Computed values

With r2SCAN+rVV10, we obtain for a N adatom on Mo(211) (remark: this method missed its lab check on barriers; the program warned about an electronic state; the slab's magnetism may be an artefact) a ΔE_hop, second easiest direction of 1.110 eV.